{"compound": "Hf2TiNi3PdAs4", "space_group": "Pm", "method": "r2SCAN meta-GGA", "Ni–As nearest-neighbor distance [angstrom]": 2.33, "Pd–As nearest-neighbor distance [angstrom]": 2.50, "Ti–As nearest-neighbor distance [angstrom]": 2.54, "Hf–As nearest-neighbor distance [angstrom]": 2.71}
{"compound": "VMoB (vanadium molybdenum boride)", "space_group": "Pnma, no. 62", "method": "r2SCAN meta-GGA", "V–B nearest-neighbor distance [angstrom]": 2.21, "Mo–B nearest-neighbor distance [angstrom]": 2.34}
{"compound": "Y-Mg-Ag-Cd compound YMgAgCd", "space_group": "F-43m, no. 216", "method": "r2SCAN meta-GGA", "Mg–Ag nearest-neighbor distance [angstrom]": 3.06, "Mg–Cd nearest-neighbor distance [angstrom]": 3.06, "Y–Ag nearest-neighbor distance [angstrom]": 3.06}
{"compound": "BaAu2SnSb (barium gold tin antimonide)", "space_group": "I-4m2, no. 119", "method": "r2SCAN+rVV10", "Au–Au nearest-neighbor distance [angstrom]": 2.73, "Au–Sb nearest-neighbor distance [angstrom]": 2.84, "Au–Sn nearest-neighbor distance [angstrom]": 2.84, "Ba–Au nearest-neighbor distance [angstrom]": 3.63}
{"compound": "AcAlI (actinium aluminum iodide)", "space_group": "P-3m1, no. 164", "method": "r2SCAN+rVV10", "Al–Al nearest-neighbor distance [angstrom]": 2.61, "Al–Ac nearest-neighbor distance [angstrom]": 3.38, "Ac–I nearest-neighbor distance [angstrom]": 3.40}
{"compound": "CsMgVBr6", "space_group": "C2", "method": "r2SCAN+U+rVV10", "V–Br nearest-neighbor distance [angstrom]": 2.54, "Mg–Br nearest-neighbor distance [angstrom]": 2.65, "Cs–Br nearest-neighbor distance [angstrom]": 3.56}
{"compound": "Tl4PbCdO8 (thallium lead cadmium oxide)", "space_group": "R3m, no. 160", "method": "r2SCAN meta-GGA", "Pb–O nearest-neighbor distance [angstrom]": 2.22, "Cd–O nearest-neighbor distance [angstrom]": 2.25, "Tl–O nearest-neighbor distance [angstrom]": 2.27}
{"compound": "Pa2AsON", "space_group": "P3m1, no. 156", "method": "r2SCAN meta-GGA", "Pa–N nearest-neighbor distance [angstrom]": 2.24, "Pa–O nearest-neighbor distance [angstrom]": 2.32, "Pa–As nearest-neighbor distance [angstrom]": 2.97}
{"compound": "Tl2YAcSe4 (thallium yttrium actinium selenide)", "space_group": "P2/m, no. 10", "method": "r2SCAN+rVV10", "Y–Se nearest-neighbor distance [angstrom]": 2.89, "Ac–Se nearest-neighbor distance [angstrom]": 3.07, "Tl–Se nearest-neighbor distance [angstrom]": 3.26}
{"compound": "Hf-Mn-Ir compound Hf3MnIr2", "space_group": "P4/mmm, no. 123", "method": "r2SCAN meta-GGA", "Hf–Mn nearest-neighbor distance [angstrom]": 2.75, "Hf–Ir nearest-neighbor distance [angstrom]": 2.79}
{"compound": "NaTiSe4", "space_group": "P21/c", "method": "r2SCAN meta-GGA", "Se–Se nearest-neighbor distance [angstrom]": 2.35, "Ti–Se nearest-neighbor distance [angstrom]": 2.39, "Na–Se nearest-neighbor distance [angstrom]": 2.99}
{"compound": "RaCrS2", "space_group": "P4/nmm", "method": "r2SCAN+rVV10", "Cr–S nearest-neighbor distance [angstrom]": 2.43, "Ra–S nearest-neighbor distance [angstrom]": 3.20}